Computed values

Bi2OS2 (space group P4/nmm, tetragonal), -1.5% isotropic strain within the (110) plane | rVV10 | lowest zone-center optical phonon frequency (negative if imaginary) 24.40 cm^-1
VMo2CrO6 (space group R3, rhombohedral), 8 GPa | DFT-PBEsol | lowest zone-center optical phonon frequency (negative if imaginary) 231.3 cm^-1
Cs5CuO2Te (space group P4/mmm) | DFT (r2SCAN) | lowest zone-center optical phonon frequency (negative if imaginary) 34.58 cm^-1
Ga3AlN3Sb (space group Cm, monoclinic), biaxially strained by +2.4% in the (001) plane, cell otherwise fixed | PET-OMat-S (machine-learned potential) | lowest zone-center optical phonon frequency (negative if imaginary) 101.8 cm^-1
Sr2PtTeO6 (space group C2/m, monoclinic) | DFT (r2SCAN) | lowest zone-center optical phonon frequency (negative if imaginary) 108.8 cm^-1 | direction-averaged lattice contribution to the thermal conductivity at 300 K 8.638 W/m·K | κl,avg (300 K, no isotope scattering) 8.673 W/m·K
HfCoNiSi3 (space group R3m) | DFT (r2SCAN) | lowest zone-center optical phonon frequency (negative if imaginary) 114.0 cm^-1
Y2PdAg (space group P4/mmm, tetragonal), -2% isotropic strain within the (110) plane | optPBE-vdW | lowest zone-center optical phonon frequency (negative if imaginary) 74.94 cm^-1
Pb3SnO6 (space group R-3) | MACE-MPA-0 (machine-learned potential) | lowest zone-center optical phonon frequency (negative if imaginary) 57.90 cm^-1
SrCo2As2 (space group I4/mmm) | hybrid DFT (HSE06) (remark: doubtful: it relaxed to a cell whose proportions differ from the given one's by over 8%) | lowest zone-center optical phonon frequency (negative if imaginary) 125.9 cm^-1
HfMo2Si6 (space group C222, orthorhombic) | PET-OMat-S (machine-learned potential) | lowest zone-center optical phonon frequency (negative if imaginary) 129.7 cm^-1
BaZnTe2O7 (space group Ama2, orthorhombic), -2% isotropic strain within the (001) plane | hybrid DFT (HSE06) | lowest zone-center optical phonon frequency (negative if imaginary) 58.25 cm^-1
Cr3Si-type Mo3Sn | HISS | lowest zone-center optical phonon frequency (negative if imaginary) 111.1 cm^-1